DFT results

Q: What does RPBE ΔSCF on r2SCAN+rVV10 geometries give for a surface Si atom (bonded to 3 Co and 2 Si, and to C of the adsorbate; 0.1 Å below the adsorbate-free surface's top heavy atom) beside intact adsorbed CF3COOH on adsorbate-free CoSi$_{2}$(111) cut to expose an intact Si-Co-Si sandwich layer (adsorbate coverage of 0.91 per nm²) (remark: its lab check passed, but had no case like this; at best metastable, as a reacted form is lower)?
A: The Si 2p3/2 binding energy (referenced to the Fermi level, calibrated to one measured line) is 99.35 eV and the Si 2p3/2 core-level shift with respect to the substrate line is -0.14 eV.

Task: estimate the r2SCAN with semicore states result for the 24 Ga atoms in InGaZnO$_{4}$ in a low-density amorphous state at 5.24 g/cm³ (defect-free quenched configuration #3) (remark: such values missed their lab check; a learned potential made the glass).
Answer: mean absolute ⁷¹Ga quadrupolar coupling constant C_Q over all sites 18.1 MHz, mean absolute value of C_Q (eQV_zz/h) for ⁷¹Ga in the 21 GaO4 units 18.4 MHz and mean absolute value of C_Q (eQV_zz/h) for ⁷¹Ga in the 3 GaO5 units 16.0 MHz

Q: What does ωB97M-V//r2SCAN+rVV10 give for the reaction [C2H3O2]* + HfCp2Me2 → Me* + [C2H3O2]Hf(C5H5)2Me* (HfCp2Me2 = bis(cyclopentadienyl)dimethylhafnium) at a full inhibitor layer of acetic acid (bound by AcOH + OH* → C2H3O2* + H2O; 6.7 per nm²) on non-crystalline HfO$_{2}$ with 6.7 surface OH groups per square nanometer (supercell area of 1.19 nm²) (remark: not checked against measurements; one patch of a glass that a learned potential made)?
A: The reaction energy to the adsorbed products, relative to the separated reactants is 0.83 eV.

Task: estimate the DFT (r2SCAN) result for O on the As site in AlAs (aluminum arsenide) (q = -1, O displaced from the lattice site after relaxation).
Answer: off-centre shift of oxygen relative to the lattice site 0.87 angstrom

Q: What does RPBE//rev-vdW-DF2 give for the surface step CH$_{3}$CH$_{2}$CH(ads) → CH$_{3}$CH$_{2}$C(ads) + H(ads) on CsCl-structured RuSi(110) with mixed Ru/Si termination?
A: The barrier height from the adsorbed reactant to the transition state is 0.25 eV.

Q: What does DFT (r2SCAN) give for interstitial O in HfN (Fm-3m) (most stable site, O next to 4 Hf and 4 N) (remark: rough, from a coarse k-mesh)?
A: The relaxation volume ΔV$_{rel}$ is 11.5 Å3.

Task: estimate the HSE06 ΔSCF on r2SCAN+rVV10 geometries result for an O atom (in C5H13O2Si; bonded to C and Si; accepting an H bond from O; one of 2 alike) of the adsorbed product of the step O-H* + Si(nPr)(OMe)3 → O-Si(nPr)(OMe)2* + MeOH on (101) surface of α-cristobalite SiO$_{2}$ with a single-silanol density of 4.9 nm⁻² (adsorbate coverage of 0.61 per nm²) (remark: its lab check passed, but had no case like this; the product may have lower forms).
Answer: O 1s core ionization energy (relative to the vacuum level of the surface with no adsorbate, calibrated using one experimental peak) 538.31 eV and O 1s core-level shift with respect to the substrate line 0.36 eV

Task: estimate the PBEsol ΔSCF on r2SCAN geometries result for Pb on Si's site in beta-Si3N4 (P63/m) (charge 0, atom: N with 2 Si at 1.69 Å and 1 Pb at 2.06 Å, 2.1 Å from the defect) (remark: such values missed their lab check).
Answer: N 1s core-level shift relative to the same site in the perfect crystal -0.57 eV and N 1s core-level binding energy shift relative to the average over N sites in the perfect crystal -0.47 eV

Q: What does RPBE//rev-vdW-DF2 give for *IrH(PF$_{3}$) → *Ir(PF$_{3}$) + *H on the Al/Ir-terminated IrAl(110) facet?
A: The barrier height from the adsorbed reactant to the transition state is 0.39 eV.

Q: What does PBE0-D3(BJ)//ωB97X-D3(BJ) give for loss of a neutral Ga atom on electron ionization of gaseous Ga(PH$_{3}$) to leave PH$_{3}$⁺ and 2 free electrons (remark: not checked against measurements)?
A: The reaction threshold energy from thermochemistry at 0 K is 10.05 eV.

Task: estimate the scalar-relativistic PBE0 result for a pair of neutral Sc and Xe atoms in vacuum (lowest electronic state found, relative to the separated-atom limit) (remark: not checked against measurements).
Answer: potential energy of interaction with the atoms 0.25 Å apart 11457.3 eV, potential energy of interaction with the atoms 0.3 Å apart 7383.5 eV, potential energy of interaction with the atoms 0.35 Å apart 4990.9 eV, potential energy of interaction with the atoms 0.4 Å apart 3516.0 eV, potential energy of interaction with the atoms 0.45 Å apart 2563.3 eV and potential energy of interaction with the atoms 0.5 Å apart 1907.9 eV

Task: estimate the hybrid DFT (HSE06) result for hydrogen interstitial close to the amorphous HfO$_{2}$/amorphous InGaZn$_{4}$O$_{7}$ interface (3.4 Å deep in the amorphous InGaZn$_{4}$O$_{7}$ measured from interface #1, number of bonds: 1 to O for charge +1 e, 2 to Zn for charge -1 e) (remark: one site in one model).
Answer: net spin magnetic moment in charge state +1 0.00 μB, minimum bond length at the H atom (H–O bond), charge state +1 0.977 angstrom and IAO-based partial atomic charge on H at total charge +1 0.35 e

Task: estimate the r2SCAN+rVV10 on rescaled rev-vdW-DF2 geometries result for O in place of one Si atom in the top plane of the Si/Ti-terminated C54-TiSi2(131) surface (a < b < c setting, O relaxes off-site) (remark: the same calculation in rev-vdW-DF2 missed its lab check on pure metals).
Answer: reaction energy for substituting O for Si, consuming H$_{2}$O(g) and releasing H$_{2}$(g) and Si(s) -1.40 eV and segregation energy E$_{seg}$ with respect to the same type of site at a depth of 4.6 Å (negative if this site is favoured) -3.13 eV

Task: estimate the transition-state theory on r2SCAN+rVV10 result for the reaction Ta(NMe2)5 → Ta(NMe2)4* + NMe2* (Ta(NMe2)5 = pentakis(dimethylamido)tantalum) at a full inhibitor layer of acetic acid (bound by AcOH → C2H3O2* + ½ H2; 7.6 per nm²), less one molecule per cell, on clean Ru(0001) surface (10 Pa gas pressure, 1.57 nm² cell) (remark: not checked against measurements; a surface atom is drawn up, over an unknown barrier; from a constrained structure, not a true saddle; the final products' energy is unknown; with estimated vibrations).
Answer: log10(net TOF / s⁻¹) at 150 °C, without competing reactions -80.8, log10(net TOF / s⁻¹) at 250 °C, without competing reactions -66.7 and log10(net TOF / s⁻¹) at 350 °C, without competing reactions -57.0

Q: What does r2SCAN+rVV10 give for SiHCl$_{3}$/O-terminated TiN(111), O filling the next N layer, one in three O bearing H (molecular adsorption, coverage 1.08 nm⁻²) (remark: an idealized termination)?
A: The closest-contact distance between adsorbate Cl and surface H atoms not bonded to each other is 2.66 angstrom, the maximum change in Si–Cl bond length upon adsorption is 0.001 angstrom and the maximum change in Si–H bond length upon adsorption is 0.001 angstrom.

Q: What does HSE06-D3(BJ)//r2SCAN+rVV10 give for the reaction CoCp(CO)2 → Co(C5H5)(CO)* + CO (CoCp(CO)2 = dicarbonyl(cyclopentadienyl)cobalt) on amorphous Al2O3 with 7.2 OH per nm² (1.11 nm² cell) (remark: r2SCAN+rVV10 missed its lab check on barriers; includes a surface proton's move; its electronic state is in doubt; one patch of a glass that a learned potential made; the slab has a lower form)?
A: The activation barrier from the adsorbed state is 1.39 eV.

Task: estimate the DFT-PBEsol result for monoclinic (P21/c) Hf$_{0.5}$Zr$_{0.5}$O$_{2}$ with Ta on 6.25% of cation sites and N on 3.12% of anion sites (fully relaxed, single Hf$_{15}$Zr$_{15}$Ta$_{2}$O$_{62}$N$_{2}$ SQS) (remark: not checked against measurements).
Answer: calculated bandgap (counting any defect levels) 3.40 eV

Q: What does harmonic transition-state theory on RPBE//rev-vdW-DF2 give for CH$_{3}$O* → HCHO* + H* on the Si-terminated (10$\bar{1}$1) surface of hexagonal MoSi$_{2}$ (remark: the surface itself rearranges)?
A: The log10 of the rate constant of the forward reaction in s⁻¹ at 200 °C is -3.2, the log10 of the rate constant of the forward reaction in s⁻¹ at 300 °C is -0.5, the log10 of the rate constant of the forward reaction in s⁻¹ at 400 °C is 1.5 and the log10 k$_{b}$ (s⁻¹ per site, unit coverages) at 300 °C is -0.1.

Q: What does ωB97M-V//ωB97X-D3(BJ) give for the gas-phase dissociation IF3⁺ → IF2 + F⁺ (remark: not checked against measurements)?
A: The fragmentation energy at 0 K is 9.30 eV.

Task: estimate the a collision-limit estimate on ωB97M(2)//PBE0-D3(BJ) result for the gas-phase reaction NbI2 → NbI + I (remark: not checked against measurements).
Answer: log₁₀ of the upper-bound high-pressure-limit rate coefficient in s⁻¹ at 200 °C -23.6, log₁₀ of the upper-bound high-pressure-limit rate coefficient in s⁻¹ at 300 °C -16.7 and log₁₀ of the upper-bound high-pressure-limit rate coefficient in s⁻¹ at 400 °C -11.9

Task: estimate the r2SCAN+rVV10 result for lone Sr atom on a substrate-free h-BN monolayer having a single vacancy at an B site (remark: not checked against measurements; leaving the opening costs more).
Answer: ΔE‡ for passage through the sheet, relative to the landing site 4.69 eV

Task: estimate the DFT (r2SCAN) result for Au on the N site in TiAlN$_{2}$ (I4$_{1}$/amd) (alloy with ordered site occupancies) (remark: not checked against measurements).
Answer: Au impurity formation energy, referenced to bulk Au and N$_{2}$ 10.27 eV

Task: estimate the optB88-vdW//rev-vdW-DF2 result for adsorbed C$_{2}$H$_{5}$ on Al/Rh-terminated RhAl(110) (remark: the same calculation in rev-vdW-DF2 missed its lab check).
Answer: energy of formation from CH$_{4}$(g) and H$_{2}$(g) 1.25 eV

Task: estimate the LAK on r2SCAN geometries result for F-43m SiGe containing 7.3×10²⁰ cm⁻³ of Sb_Si defects (3.12% of Si sites) (ordered alloy, neutral dopants in a periodic supercell, undoped r2SCAN lattice parameters, without SOC) (remark: the same calculation in HSE06 missed its lab check).
Answer: calculated Δ(E$_{C}$ − E$_{V}$) on doping for the host-like band edges -0.019 eV